Simulation summary

- RuNb$_{4}$ (C2/m), (001) face, thickness t = 8.5 Å: r2SCAN+SOC density of states within about 0.2 eV of the Fermi energy 0.925 states/eV per atom
- AlIn$_{3}$Sc$_{3}$N$_{7}$ (R3m): evGW0@r2SCAN calculated widest gap in the density of states around E$_{F}$ 2.284 eV, calculated ε(lowest unoccupied) − ε(highest occupied) 2.284 eV
- AlCoLa (Pbcm), (100) face, thickness t = 16.7 Å: PBEsol density of states within about 0.2 eV of the Fermi energy 0.796 states/eV per atom
- AlGaAsSb (Pmm2): rVV10 (remark: doubtful: it includes the strain energy of another functional's geometry) formation enthalpy -0.25 eV/atom
- PdNi5 (P-62m), (10-10) surface, 3.8 Å film: HSE06 density of states within about 0.2 eV of the Fermi energy 0.254 states/eV per atom, spin polarisation of the electronic states near the Fermi level -9.13 %, maximum local spin moment 1.062 μB
- Ag$_{8}$Au$_{3}$, (100) film, roughly 9 Å in thickness, a {510} face of the cubic parent, outermost silver substituted with palladium: LDA density of states within about 0.2 eV of the Fermi energy 0.298 states/eV per atom
- PtCo$_{2}$Fe$_{3}$ (P-3m1), (10-10) face, thickness t = 3.5 Å: HSE06 density of states within about 0.2 eV of the Fermi energy 0.273 states/eV per atom, spin polarisation of the electronic states near the Fermi level 7.47 %
- Ag$_{2}$Au$_{6}$Ge (Cmmm), neutral Au antisite on the Ag site, 27-atom supercell: TM (remark: doubtful: the cells may differ in a second way, such as a distortion that only some of them made, so their differences needn't come from the stated change) density of states within about 0.4 eV of the Fermi energy 0.302 states/eV per atom
- SnCa$_{4}$GeTe$_{6}$ (C2/m): revTPSS (remark: doubtful) conduction-band effective mass 0.13 m0
- Ag$_{12}$Au$_{4}$FeMn (P-1): PBEsol mass density 12.37 g/cc, average nearest-neighbor distance 2.787 Å, lattice constant a 6.499 Å, b-axis length 7.478 Å, c-axis lattice parameter 7.478 Å, average bond length from Mn to its 12 closest atoms 2.833 Å
- PtTeCl$_{2}$ (P2$_{1}$/m), Se incorporated on the Cl sublattice (1-fold site), 1 out of 16: rVV10 (remark: doubtful: the moment doesn't fit the electron count, so bands are partly filled on this k-mesh) total spin moment per cell 0.833 μB, maximum local spin moment 0.305 μB
- GeBi4STe6 (P-3m1): HSE06 calculated widest gap in the density of states around E$_{F}$ 0.777 eV, calculated ε(lowest unoccupied) − ε(highest occupied) 0.777 eV